DFT results

At the rev-vdW-DF2 with spin-orbit coupling level, a 5-layer stack of MoS2 in AbA BcB AbA BcB CbC stacking (stacking listed bottom to top, anions in uppercase) (remark: not checked against measurements) shows an E_C − E_vac,top at 0.56 of the Γ→K path of -4.628 eV, a layer 1 character of the conduction-band minimum (bottom layer = 1) of 10 %, a layer 2 character of the conduction-band minimum (bottom layer = 1) of 22 %, a layer 3 character of the conduction-band minimum (bottom layer = 1) of 39 %, a layer 4 character of the conduction-band minimum (bottom layer = 1) of 22 % and a layer 5 character of the conduction-band minimum (bottom layer = 1) of 6 %.
According to r²SCAN+rVV10, a 5-layer stack of WSe2 in AbA CaC BcB CaC AbA stacking (sites lettered from the bottom, anions in capitals) (remark: not checked against measurements) has an E_C − E_vac,top at 0.56 of the Γ→K path of -3.874 eV, a layer 1 character of the conduction-band minimum (bottom layer = 1) of 6 %, a layer 2 character of the conduction-band minimum (bottom layer = 1) of 23 %, a layer 3 character of the conduction-band minimum (bottom layer = 1) of 42 %, a layer 4 character of the conduction-band minimum (bottom layer = 1) of 23 % and a layer 5 character of the conduction-band minimum (bottom layer = 1) of 6 %.